- Cu [Fm-3m, No. 225], Ta solute substituting for Cu at the 60° dislocation with Burgers vector 1/2⟨110⟩, b = 1/2⟨110⟩, ξ ∥ ⟨110⟩, (111) glide plane, defect repeated periodically every 7.6 Å along the line: DFT-PBEsol nearest-neighbor distance of Ta in the bulk 2.55 Å, Löwdin charge of Ta in the bulk -0.63 e
- Ir [Fm-3m, No. 225], Ir-site Ta impurity at the edge dislocation (b = 1/2⟨110⟩), b = 1/2⟨110⟩, ξ ∥ ⟨112⟩, (111) glide plane, defect repeated periodically every 9.4 Å along the line: DFT-PBEsol shortest interatomic distance to Ta at the core 2.59 Å, net charge of Ta at the dislocation core from Löwdin population analysis 0.15 e, distance of the lowest-energy site from the dislocation core centre 1.8 Å, percentage excess in Voronoi volume at its preferred site in the pristine core 6.6 %
- Hf [P63/mmc, No. 194], Ta substituting for Hf at the I2 intrinsic stacking fault on (0001): DFT (r2SCAN) nearest-neighbor distance of Ta on the site nearest the fault plane 3.106 Å, dNN(Ta) far from the fault 3.088 Å, relaxation volume far from the fault -4.6 Å3
- Nb [Im-3m, No. 229], Ta solute substituting for Nb at the screw dislocation with Burgers vector 1/2⟨111⟩, b = 1/2⟨111⟩, line direction ⟨111⟩, defect spacing of 8.5 Å along the line: DFT-PBEsol nearest-neighbor distance of Ta in the bulk 2.84 Å, Löwdin charge of Ta in the bulk 0.08 e